Q: What does r²SCAN+rVV10 give for the reaction ZnEt2 → ZnEt* + Et* (ZnEt2 = diethylzinc) on amorphous Al2O3 with 7.2 OH per nm² (1.11 nm² cell) (remark: one patch of a glass that a learned potential made; other bonds change too; the slab has a lower form)?
A: The Bader net atomic charge of the reacting Al at the saddle point is 2.55 e, the Bader net atomic charge of the reacting O at the saddle point is -1.46 e, the Bader net atomic charge of the reacting Zn at the saddle point is 1.05 e and the Bader net atomic charge of the reacting C at the saddle point is -0.56 e.